{"formula": "pristine (0001) facet of α-phase Al₂O₃", "case": "surface Al atom (bonded to 3 O, and to N of the adsorbate; 0.4 Å above the adsorbate-free surface's top heavy atom; one of 2 alike) beside the adsorbed product of the step Hf(NEtMe)4 → Hf(NEtMe)3* + NEtMe*, at a coverage of 0.73/nm²", "xc": "r2SCAN+rVV10", "remark": "the product may have lower forms", "min. Al-O bond distance [Å]": 1.71, "length of the longest aluminum–oxygen bond [Å]": 1.78, "Al–N bond length to the adsorbate [Å]": 1.93}